Computed values

Q: What does HSE06 give for B on C's site in 4H-SiC (space group P63mc) (4H polytype, quasi-cubic (k) C site, neutral, 1 unpaired electron) (remark: rough, as its electronic state depends on the k-points)?
A: The distance from B to Si (the nearest Si) is 1.92 Å, the distance from B to Si (the 2nd to 3rd nearest Si) is 1.94 Å and the distance from B to Si (the 4th nearest Si) is 1.96 Å.